Computed values

LDA gives a neutral Sc vacancy (12-fold site) in Sc4CoSb in C2/c (24-atom cell) a theoretical energy of the lowest unoccupied state relative to the highest occupied state of 0.000 eV. GGA-PBEsol gives a substitutional Te impurity at the In site in indium(II) sulfide in Pnnm (1 in every 16 substituted) a theoretical largest spacing between adjacent energy levels near the Fermi level of 0.549 eV and a theoretical energy of the lowest unoccupied state relative to the highest occupied state of 0.000 eV. In the lab, undoped InS (orthorhombic, Pnnm) shows a band gap of 1.9 eV. r²SCAN predicts that a neutral Mg-on-In antisite in Mg5In in Cmmm (36-atom cell) has an average DOS within approximately ±0.4 eV of the Fermi level of 0.415 states/eV per atom. GGA-PBEsol gives the (010) surface of Zr3S in Cmcm (15.0 Å film) an E_surf of 1.9 J/m2. PBEsol+D3(BJ) gives a neutral Bi vacancy (site 1 of 2) in Bi2SbSe3 in P-3m1 (36-atom cell, from the pure elements) (remark: doubtful: it includes the strain energy of another functional's geometry) a formation energy E_f of 3.0 eV. r²SCAN gives the (110) surface plane of Hf-Mn-Ir compound Hf2MnIr in P4/mmm (film thickness 4.5 Å) a theoretical band gap E_g of 0.0 eV. optPBE-vdW gives a substitutional Br impurity at the Te site in magnesium telluride in F-43m (1 in every 27 substituted) (remark: doubtful: the moment doesn't fit the electron count, so bands are partly filled on this k-mesh) a net μ_spin per cell of 0.747 Bohr magnetons and a largest single-site spin moment (m_max) of 0.014 Bohr magnetons. HSE gives a (100)-cut slab of Hf-Al compound Hf3Al2 (~11 Å thick, outermost Al replaced by Sn) a theoretical band gap E_g of 0.0 eV. mBEEF gives a substitutional S impurity at the O site in La5Si3O in P6_3/mcm (1 in every 4 substituted) an average DOS within approximately ±0.4 eV of the Fermi level of 0.540 states/eV per atom. r2SCAN+SOC predicts that the gold indium antimonide Au3InSb2 in I4/mmm has an average DOS within approximately ±0.2 eV of the Fermi level of 0.387 states/eV per atom. HSE predicts that the (001) surface plane of Ru-Ni compound Ru4Ni3 in C2/m (film thickness 22.8 Å) has a WF of 4.8 eV. r²SCAN gives the (100) surface plane of V-W-Ru compound V4WRu in Cmmm (film thickness 10.5 Å) an E_surf of 3.1 J/m2. optPBE-vdW predicts that a substitutional Cd impurity at the Zn site in Ag-Zn-In compound AgZn4In in F-43m (1 in every 16 substituted) (remark: doubtful) has an average DOS within approximately ±0.4 eV of the Fermi level of 0.271 states/eV per atom. DSH predicts that SiN2 in Pa-3 has a theoretical largest spacing between adjacent energy levels near the Fermi level of 7.502 eV and a theoretical energy of the lowest unoccupied state relative to the highest occupied state of 7.502 eV. HSE predicts that the (010) surface plane of lanthanum copper oxide La2Cu2O5 in Pbam (film thickness 20.8 Å) has an average DOS within approximately ±0.2 eV of the Fermi level of 0.197 states/eV per atom. r²SCAN gives a substitutional Pd impurity at the Rh site in RhTeBr in P3m1 (1 in every 9 substituted) (remark: doubtful: it includes the strain energy of another functional's geometry) a substitution energy of 0.7 eV.